DFT results

Calculations on the C<sub>i</sub> defect in Ge (at the measured lattice, charge 0, atom: Ge with 1 C at 1.85 Å and 2 Ge at 2.38 to 2.39 Å, 1.8 Å from the defect) with r2SCAN meta-GGA (remark: the ground state's spin is unsure) yield a ground-state partial charge on germanium from Bader analysis of 0.49 e.
With r2SCAN meta-GGA, we obtain for the As<sub>Ge</sub> defect in rutile GeO<sub>2</sub> [P4<sub>2</sub>/mnm] (charge -1, atom: Ge with 6 O at 1.84 to 1.93 Å, 2.9 Å from the defect) a ground-state partial charge on germanium from Bader analysis of 2.59 e and a change in Ge Bader charge relative to the perfect crystal of 0.01 e.